First-principles data

According to r2SCAN+rVV10, triclinic C16H26Cu2N4O12 (10-1) in P-1, no. 2 (terminated by H (out of CH3O2) over H (out of H2O), CH (out of CH2O), H, C, H, 2 H, H, O, HO (out of CH2O), C, HO (out of H2O), C3N, CH2O2 (out of CH3O2) and O) has a tensile surface stress averaged over directions of 0.1 N/m.
According to DFT-r2SCAN, monoclinic Zr8N7 (100) in C2/m, no. 12 (terminated by a half-occupied layer of N over 4 Zr) has a tensile surface stress averaged over directions of 0.0 N/m.
At the r2SCAN+rVV10 level, monoclinic NaH2AsO4·H2O (101) in P2_1/m, no. 11 (terminated by a half-occupied layer of H over 2 O) shows a tensile surface stress averaged over directions of 0.4 N/m.
At the r2SCAN+U level, monoclinic Ca2ScWO6 (10-1) in P2_1/c, no. 14 (terminated by O over O and O) shows a tensile surface stress averaged over directions of 2.5 N/m.
According to DFT-r2SCAN, hexagonal Sc5Ge3S (11-22) in P6_3/mcm, no. 193 (terminated by Ge over 2 Sc) has a tensile surface stress averaged over directions of 1.2 N/m.
According to DFT-r2SCAN, rhombohedral Hf3NbC4 (01-12) in R-3m, no. 166 (terminated by a half-occupied layer of Hf over 2 C) has a tensile surface stress averaged over directions of 0.2 N/m.
At the DFT-r2SCAN level, the (100) surface of YNiSi in Pnma (ending in Y over NiSi) shows a tensile surface stress averaged over directions of 1.7 N/m.
According to r2SCAN+rVV10, tetragonal MgBeTe2 (110) in I-42d, no. 122 (terminated by Te over MgBe) has a tensile surface stress averaged over directions of 0.3 N/m.